First-principles data

When WVN2 (Imm2, no. 44) is calculated with GGA-PBEsol, the bulk modulus B is 386 GPa.

We ran r²SCAN+SOC on Ga7As4Sb3 (R3, no. 146) and found that its bulk modulus B is 63 GPa.

We ran SevenNet-0 (machine-learned potential) on MgCd4O5 (Cm) and found that its bulk modulus B is 95 GPa.

When SnZnLi3 (R3m, no. 160) is calculated with SevenNet-0 (machine-learned potential), the bulk modulus B is 37 GPa.

We ran MACE-MPA-0 (machine-learned potential) on VTaN2 (P-6m2, no. 187) and found that its bulk modulus B is 256 GPa.

We ran GGA-PBEsol on CdCa2C3N6 (C2/m, no. 12) and found that its bulk modulus B is 81 GPa.

We ran MACE-MPA-0 (machine-learned potential) on CoMnSeTe (P3m1, no. 156) and found that its bulk modulus B is 63 GPa.

When SnGe3S8 (I-42m) is calculated with PET-OMat-S+D3(BJ) (machine-learned potential), the bulk modulus B is 35 GPa.

When Al2InP2As (P3m1, no. 156) is calculated with GGA-PBEsol, the bulk modulus B is 75 GPa.

When Lu2TaNbO8 (P2) is calculated with GGA-PBE, the bulk modulus B is 94 GPa.

When B2PN (Cm, no. 8) is calculated with MACE-MPA-0 (machine-learned potential), the bulk modulus B is 176 GPa.

When cubic antiperovskite Ca3NP is calculated with GGA-PBE, the bulk modulus B is 63 GPa.